At the DFT (r2SCAN) level, orthorhombic Cs1 Pt1 Sn2 (Cmcm) shows a wavelength (dip in reflectance) of 450 nm and a reflectance (dip in reflectance) of 33 %.

At the DFT (r2SCAN) level, orthorhombic Au1 Ir1 Ta1 (Imm2) shows a wavelength (dip in reflectance) of 660 nm and a reflectance (dip in reflectance) of 47 %.

According to DFT (r2SCAN), tetragonal Au2 La1 Sr1 (P4/mmm) has a wavelength (dip in reflectance) of 420 nm and a reflectance (dip in reflectance) of 13 %.

According to DFT (r2SCAN), hexagonal Au1 In3 Mg3 Rh2 (P6̄2m) has a wavelength (dip in reflectance) of 520 nm and a reflectance (dip in reflectance) of 43 %.

According to DFT (r2SCAN), tetragonal Mn3 Ru1 Ti4 (P4/mmm) has a wavelength (dip in reflectance) of 530 nm and a reflectance (dip in reflectance) of 49 %.

According to DFT (r2SCAN), ScTiIrZn (F-43m) has a wavelength (dip in reflectance) of 470 nm and a reflectance (dip in reflectance) of 31 %.

At the DFT (r2SCAN) level, tetragonal As1 S1 Y1 (I4/mmm) shows a wavelength (dip in reflectance) of 480 nm and a reflectance (dip in reflectance) of 22 %.

According to DFT (r2SCAN), NbAg4Zn5 (P4/mmm) has a wavelength (dip in reflectance) of 610 nm and a reflectance (dip in reflectance) of 59 %.

At the DFT (r2SCAN) level, cubic Ag1 Fe4 Hf1 (F4̄3m) shows a wavelength (dip in reflectance) of 420 nm and a reflectance (dip in reflectance) of 47 %.

At the DFT (r2SCAN) level, NaCl-type cerium monosulfide shows a wavelength (dip in reflectance) of 670 nm and a reflectance (dip in reflectance) of 42 %.

According to DFT (r2SCAN), tetragonal Co1 In5 Zr1 (P4/mmm) has a wavelength (dip in reflectance) of 660 nm and a reflectance (dip in reflectance) of 50 %.

At the r²SCAN+rVV10 level, Sr3Pd2Sb3 (Cmcm) shows a wavelength (dip in reflectance) of 500 nm and a reflectance (dip in reflectance) of 33 %.